DFT results

r2SCAN meta-GGA run on MnSb4Se7 in C2/m, monoclinic, neutral V_Sb (6-fold site), 36 atoms per supercell (remark: not the ground state; doubtful: the moment doesn't fit the electron count, so bands are partly filled on this k-mesh) finished: total spin magnetic moment of the cell = 12.5 μ_B, maximum local spin moment = 4.206 μ_B
r²SCAN+D3(BJ) run on lanthanum sesquisulfide in C2/m, monoclinic, neutral V_S (site 2 of 2), 30 atoms per supercell (remark: doubtful: the moment doesn't fit the electron count, so bands are partly filled on this k-mesh) finished: total spin magnetic moment of the cell = 1.534 μ_B, maximum local spin moment = 0.106 μ_B